Computed values

* LiNbO3-type lithium metatantalate, p-type transport: r²SCAN + SOC thermoelectric power (TEP) at room temperature with doping of 1e+18 per cubic centimetre 744 uV/K, thermoelectric power (TEP) at room temperature with doping of 1e+19 per cubic centimetre 546 uV/K, thermoelectric power (TEP) at room temperature with doping of 1e+20 per cubic centimetre 352 uV/K, thermoelectric power (TEP) at room temperature with doping of 1e+21 per cubic centimetre 181 uV/K
* 3R-MoSe2 in R3m, Mo 3d core level, reference: molybdenum, in space group 229: DFT-r2SCAN binding energy below the valence band edge 228.23 eV, shift in binding energy 0.33 eV, initial-state shift 0.23 eV, final-state part of the XPS binding energy shift 0.10 eV
* Al1 S5 Sc1 Sr2 in Cmc2$_{1}$, orthorhombic, p-type transport: HSE06 + SOC maximum S²σ/τ at room temperature 5.9 ×10¹⁰ W/(m K² s), maximum S²σ/τ at 600 K 15 ×10¹⁰ W/(m K² s), maximum S²σ/τ at 900 K 24 ×10¹⁰ W/(m K² s)
* Ca1 Cu1 Ni1 in Imma, orthorhombic: DFT-r2SCAN critical temperature T$_{c}$ (Coulomb pseudopotential μ* = 0.10) 0.00 K, critical temperature T$_{c}$ (Coulomb pseudopotential μ* = 0.16) 0.00 K
* Ag1 Ga1 S1 Te1 in Cc, monoclinic: r²SCAN+rVV10 and r²SCAN (remark: signs depend on the cell's orientation) piezoelectric coefficient d$_{11}$ -3.2 pC/N, piezoelectric coefficient d$_{12}$ 1.7 pC/N, piezoelectric coefficient d$_{13}$ 1.4 pC/N, piezoelectric coefficient d$_{15}$ -9.0 pC/N, piezoelectric coefficient d$_{24}$ 8.6 pC/N, piezoelectric coefficient d$_{26}$ 7.7 pC/N
* Lu2WO6 in P212121: DFT-r2SCAN (remark: signs depend on the cell's orientation) piezoelectric coefficient d$_{14}$ 2.3 pC/N, piezoelectric coefficient d$_{25}$ 10.2 pC/N, piezoelectric coefficient d$_{36}$ -0.8 pC/N
* wurtzite zinc monoxide, p-type transport: HSE06 + SOC thermoelectric power (TEP) at room temperature with doping of 1e+18 per cubic centimetre 633 uV/K, thermoelectric power (TEP) at room temperature with doping of 1e+19 per cubic centimetre 435 uV/K, thermoelectric power (TEP) at room temperature with doping of 1e+20 per cubic centimetre 244 uV/K, thermoelectric power (TEP) at room temperature with doping of 1e+21 per cubic centimetre 98 uV/K
* wurtz-stannite Cu$_{2}$CdSiS$_{4}$, S 2p XPS peak, reference: 2H-TaS2, in space group 194: DFT-r2SCAN binding energy below the valence band edge 162.31 eV, shift in binding energy 1.50 eV, initial-state shift 0.82 eV, final-state part of the XPS binding energy shift 0.68 eV